* TlMgY (P$\bar{6}$2m), DFT-r2SCAN optimised crystal structure: LAK + Boltzmann transport with a constant relaxation time (remark: the same calculation in r2SCAN missed its lab check on Hall coefficients for a constant mean free path; the mean Hall coefficient's sign depends on the scattering that is assumed; so anisotropic that a polycrystal's value can lie far from the mean) ordinary R$_H$ (B ∥ a, B → 0, 295 K) -19.2 ×10⁻¹⁰ m³/C, 295 K low-field ordinary Hall coefficient (B along c, electrons negative, holes positive) 250 ×10⁻¹⁰ m³/C, 295 K ordinary Hall coeff. (low field, avg. over directions, − for electrons, + for holes) 70.5 ×10⁻¹⁰ m³/C
* L10 IrTi, DFT-r2SCAN optimised crystal structure: PBEsol + Boltzmann transport with a constant relaxation time (remark: the same calculation in r2SCAN missed its lab check on Hall coefficients for a constant mean free path; the lattice has imaginary phonons at 295 K in one or more functionals; the mean Hall coefficient's sign depends on the scattering that is assumed) ordinary R$_H$ (B ∥ a, B → 0, 295 K) 0.713 ×10⁻¹⁰ m³/C, 295 K low-field ordinary Hall coefficient (B along c, electrons negative, holes positive) 0.940 ×10⁻¹⁰ m³/C, 295 K ordinary Hall coeff. (low field, avg. over directions, − for electrons, + for holes) 0.788 ×10⁻¹⁰ m³/C
* NiAl$_3$ (Pnma), structure optimized with r2SCAN, axes chosen so that b > a > c: LAK + Boltzmann transport with a constant mean free path (remark: the same calculation in r2SCAN missed its lab check; a component's sign depends on the scattering that is assumed) ordinary R$_H$ (B ∥ a, B → 0, 295 K) 6.99 ×10⁻¹⁰ m³/C, ordinary low-field Hall coefficient R$_H$ for B ∥ b at 295 K (negative for electrons) 1.95 ×10⁻¹⁰ m³/C, 295 K low-field ordinary Hall coefficient (B along c, electrons negative, holes positive) 3.27 ×10⁻¹⁰ m³/C, 295 K ordinary Hall coeff. (low field, avg. over directions, − for electrons, + for holes) 4.07 ×10⁻¹⁰ m³/C
* D022 titanium trialuminide, DFT-r2SCAN optimised crystal structure: LAK + Boltzmann transport with a constant mean free path (remark: the same calculation in r2SCAN missed its lab check; a component's sign depends on the scattering that is assumed) ordinary R$_H$ (B ∥ a, B → 0, 295 K) 2.07 ×10⁻¹⁰ m³/C, 295 K low-field ordinary Hall coefficient (B along c, electrons negative, holes positive) 2.53 ×10⁻¹⁰ m³/C, 295 K ordinary Hall coeff. (low field, avg. over directions, − for electrons, + for holes) 2.23 ×10⁻¹⁰ m³/C
* Bi7Cu4S12 (C2/m), r2SCAN structure, axes b < c < a: r²SCAN with spin–orbit coupling + Boltzmann transport with a constant mean free path (remark: the same calculation in r2SCAN missed its lab check; a component's sign depends on the scattering that is assumed; so anisotropic that a polycrystal's value can lie far from the mean) 295 K ordinary Hall coeff. (low field, avg. over directions, − for electrons, + for holes) -51.3 ×10⁻¹⁰ m³/C
* TaGa3 (I4/mmm), r2SCAN structure: r²SCAN + Boltzmann transport with a constant relaxation time (remark: this method missed its lab check on Hall coefficients for a constant mean free path; the mean Hall coefficient's sign depends on the scattering that is assumed) ordinary R$_H$ (B ∥ a, B → 0, 295 K) -23.3 ×10⁻¹⁰ m³/C, 295 K low-field ordinary Hall coefficient (B along c, electrons negative, holes positive) 36.4 ×10⁻¹⁰ m³/C, 295 K ordinary Hall coeff. (low field, avg. over directions, − for electrons, + for holes) -3.40 ×10⁻¹⁰ m³/C
* antiperovskite Sc3AlC (Pm-3m), r2SCAN structure: HSE06 + Boltzmann transport with a constant relaxation time (remark: the same calculation in r2SCAN missed its lab check on Hall coefficients for a constant mean free path; its Fermi surface is small, so slight doping could change this greatly) low-field ordinary Hall constant at 295 K (positive if hole-like) -127 ×10⁻¹⁰ m³/C
* zirconium dodecaboride (Fm$\bar{3}$m), DFT-r2SCAN optimised crystal structure: LAK + Boltzmann transport with a constant relaxation time (remark: the same calculation in r2SCAN missed its lab check on Hall coefficients for a constant mean free path) low-field ordinary Hall constant at 295 K (positive if hole-like) -2.42 ×10⁻¹⁰ m³/C
* NbIr (Pmma), r2SCAN structure, axes b < c < a: LAK + Boltzmann transport with a constant mean free path (remark: the same calculation in r2SCAN missed its lab check) ordinary R$_H$ (B ∥ a, B → 0, 295 K) 0.033 ×10⁻¹⁰ m³/C, ordinary low-field Hall coefficient R$_H$ for B ∥ b at 295 K (negative for electrons) 1.18 ×10⁻¹⁰ m³/C, 295 K low-field ordinary Hall coefficient (B along c, electrons negative, holes positive) 0.841 ×10⁻¹⁰ m³/C, 295 K ordinary Hall coeff. (low field, avg. over directions, − for electrons, + for holes) 0.685 ×10⁻¹⁰ m³/C
* Rh$_2$YSi (P6$_3$/mmc), DFT-r2SCAN optimised crystal structure: HSE06 + Boltzmann transport with a constant mean free path (remark: the same calculation in r2SCAN missed its lab check; a component's sign depends on the scattering that is assumed; so anisotropic that a polycrystal's value can lie far from the mean) ordinary R$_H$ (B ∥ a, B → 0, 295 K) 2.45 ×10⁻¹⁰ m³/C, 295 K low-field ordinary Hall coefficient (B along c, electrons negative, holes positive) 25.6 ×10⁻¹⁰ m³/C, 295 K ordinary Hall coeff. (low field, avg. over directions, − for electrons, + for holes) 10.2 ×10⁻¹⁰ m³/C
* osmium dioxide (P4$_2$/mnm), DFT-r2SCAN optimised crystal structure: HSE06 + Boltzmann transport with a constant mean free path (remark: the same calculation in r2SCAN missed its lab check; a component's sign depends on the scattering that is assumed) ordinary R$_H$ (B ∥ a, B → 0, 295 K) 8.21 ×10⁻¹⁰ m³/C, 295 K low-field ordinary Hall coefficient (B along c, electrons negative, holes positive) -1.41 ×10⁻¹⁰ m³/C, 295 K ordinary Hall coeff. (low field, avg. over directions, − for electrons, + for holes) 5.00 ×10⁻¹⁰ m³/C
* LuCuSi (P63/mmc), r2SCAN structure: PBEsol + Boltzmann transport with a constant mean free path (remark: the same calculation in r2SCAN missed its lab check; the mean Hall coefficient's sign depends on the scattering that is assumed) ordinary R$_H$ (B ∥ a, B → 0, 295 K) -1.15 ×10⁻¹⁰ m³/C, 295 K low-field ordinary Hall coefficient (B along c, electrons negative, holes positive) -3.55 ×10⁻¹⁰ m³/C, 295 K ordinary Hall coeff. (low field, avg. over directions, − for electrons, + for holes) -1.95 ×10⁻¹⁰ m³/C
* SnPd$_5$Si (P4/mmm), DFT-r2SCAN optimised crystal structure: r²SCAN + Boltzmann transport with a constant mean free path (remark: this method missed its lab check; the bands' parts of the mean Hall coefficient nearly cancel, so unequal scattering could change even its sign) ordinary R$_H$ (B ∥ a, B → 0, 295 K) 3.92 ×10⁻¹⁰ m³/C, 295 K low-field ordinary Hall coefficient (B along c, electrons negative, holes positive) 4.07 ×10⁻¹⁰ m³/C, 295 K ordinary Hall coeff. (low field, avg. over directions, − for electrons, + for holes) 3.97 ×10⁻¹⁰ m³/C
* Hg$_3$Li (P6$_3$/mmc), DFT-r2SCAN optimised crystal structure: r²SCAN with spin–orbit coupling + Boltzmann transport with a constant relaxation time (remark: the same calculation in r2SCAN missed its lab check on Hall coefficients for a constant mean free path) ordinary R$_H$ (B ∥ a, B → 0, 295 K) -1.22 ×10⁻¹⁰ m³/C, 295 K low-field ordinary Hall coefficient (B along c, electrons negative, holes positive) -1.80 ×10⁻¹⁰ m³/C, 295 K ordinary Hall coeff. (low field, avg. over directions, − for electrons, + for holes) -1.41 ×10⁻¹⁰ m³/C
* iodine (Immm), relaxed using the r2SCAN functional, a the shortest axis and c the longest: PBEsol + Boltzmann transport with a constant relaxation time (remark: the same calculation in r2SCAN missed its lab check on Hall coefficients for a constant mean free path; without dispersion, so weakly bound layers or chains may lie too far apart; the lattice has imaginary phonons at 295 K in one or more functionals; a component's sign depends on the scattering that is assumed; so anisotropic that a polycrystal's value can lie far from the mean; numerically unsure, as it hardly conducts in one direction) ordinary R$_H$ (B ∥ a, B → 0, 295 K) 4.54 ×10⁻¹⁰ m³/C, ordinary low-field Hall coefficient R$_H$ for B ∥ b at 295 K (negative for electrons) -0.452 ×10⁻¹⁰ m³/C, 295 K low-field ordinary Hall coefficient (B along c, electrons negative, holes positive) 0.729 ×10⁻¹⁰ m³/C, 295 K ordinary Hall coeff. (low field, avg. over directions, − for electrons, + for holes) 1.61 ×10⁻¹⁰ m³/C
* Cu$_2$HfP$_2$ (P$\bar{3}$m1), DFT-r2SCAN optimised crystal structure: r²SCAN with spin–orbit coupling + Boltzmann transport with a constant mean free path (remark: the same calculation in r2SCAN missed its lab check; the mean Hall coefficient's sign depends on the scattering that is assumed) ordinary R$_H$ (B ∥ a, B → 0, 295 K) -10.5 ×10⁻¹⁰ m³/C, 295 K low-field ordinary Hall coefficient (B along c, electrons negative, holes positive) 10.7 ×10⁻¹⁰ m³/C, 295 K ordinary Hall coeff. (low field, avg. over directions, − for electrons, + for holes) -3.41 ×10⁻¹⁰ m³/C
* BePd$_3$ (Cmcm), relaxed using the r2SCAN functional, a the shortest axis and b the longest: r²SCAN with spin–orbit coupling + Boltzmann transport with a constant mean free path (remark: the same calculation in r2SCAN missed its lab check) ordinary R$_H$ (B ∥ a, B → 0, 295 K) -1.62 ×10⁻¹⁰ m³/C, ordinary low-field Hall coefficient R$_H$ for B ∥ b at 295 K (negative for electrons) -2.04 ×10⁻¹⁰ m³/C, 295 K low-field ordinary Hall coefficient (B along c, electrons negative, holes positive) -1.39 ×10⁻¹⁰ m³/C, 295 K ordinary Hall coeff. (low field, avg. over directions, − for electrons, + for holes) -1.68 ×10⁻¹⁰ m³/C
* Rh$_5$Mg$_2$GeB$_2$ (P4/mbm), DFT-r2SCAN optimised crystal structure: r²SCAN + Boltzmann transport with a constant relaxation time (remark: this method missed its lab check on Hall coefficients for a constant mean free path) ordinary R$_H$ (B ∥ a, B → 0, 295 K) 11.2 ×10⁻¹⁰ m³/C, 295 K low-field ordinary Hall coefficient (B along c, electrons negative, holes positive) 7.21 ×10⁻¹⁰ m³/C, 295 K ordinary Hall coeff. (low field, avg. over directions, − for electrons, + for holes) 9.90 ×10⁻¹⁰ m³/C
* HfMo2 (P63/mmc), r2SCAN structure: r²SCAN with spin–orbit coupling + Boltzmann transport with a constant mean free path (remark: the same calculation in r2SCAN missed its lab check) ordinary R$_H$ (B ∥ a, B → 0, 295 K) -2.22 ×10⁻¹⁰ m³/C, 295 K low-field ordinary Hall coefficient (B along c, electrons negative, holes positive) 5.42 ×10⁻¹⁰ m³/C, 295 K ordinary Hall coeff. (low field, avg. over directions, − for electrons, + for holes) 0.327 ×10⁻¹⁰ m³/C
* Zr3Al (Pm-3m), r2SCAN structure: r²SCAN + Boltzmann transport with a constant mean free path (remark: this method missed its lab check; the mean Hall coefficient's sign depends on the scattering that is assumed) low-field ordinary Hall constant at 295 K (positive if hole-like) 3.45 ×10⁻¹⁰ m³/C
* Ta$_3$Ca$_2$Na$_2$O$_{10}$ (I4/mmm), DFT-r2SCAN optimised crystal structure: r²SCAN + Boltzmann transport with a constant mean free path (remark: this method missed its lab check; the mean Hall coefficient's sign depends on the scattering that is assumed; may not be converged; so anisotropic that a polycrystal's value can lie far from the mean; numerically unsure, as it hardly conducts in one direction) ordinary R$_H$ (B ∥ a, B → 0, 295 K) -43.2 ×10⁻¹⁰ m³/C, 295 K low-field ordinary Hall coefficient (B along c, electrons negative, holes positive) -13.9 ×10⁻¹⁰ m³/C, 295 K ordinary Hall coeff. (low field, avg. over directions, − for electrons, + for holes) -33.4 ×10⁻¹⁰ m³/C
* MAX-phase GaTi$_2$N, DFT-r2SCAN optimised crystal structure: r²SCAN + Boltzmann transport with a constant mean free path (remark: this method missed its lab check) ordinary R$_H$ (B ∥ a, B → 0, 295 K) -2.68 ×10⁻¹⁰ m³/C, 295 K low-field ordinary Hall coefficient (B along c, electrons negative, holes positive) -3.80 ×10⁻¹⁰ m³/C, 295 K ordinary Hall coeff. (low field, avg. over directions, − for electrons, + for holes) -3.06 ×10⁻¹⁰ m³/C
* Al$_{12}$W (Im$\bar{3}$), DFT-r2SCAN optimised crystal structure: HSE06 + Boltzmann transport with a constant mean free path (remark: the same calculation in r2SCAN missed its lab check) low-field ordinary Hall constant at 295 K (positive if hole-like) -6.88 ×10⁻¹⁰ m³/C
* Ga$_2$Hf (I4$_1$/amd), DFT-r2SCAN optimised crystal structure: r²SCAN with spin–orbit coupling + Boltzmann transport with a constant mean free path (remark: the same calculation in r2SCAN missed its lab check; a component's sign depends on the scattering that is assumed) ordinary R$_H$ (B ∥ a, B → 0, 295 K) 0.473 ×10⁻¹⁰ m³/C, 295 K low-field ordinary Hall coefficient (B along c, electrons negative, holes positive) -0.202 ×10⁻¹⁰ m³/C, 295 K ordinary Hall coeff. (low field, avg. over directions, − for electrons, + for holes) 0.248 ×10⁻¹⁰ m³/C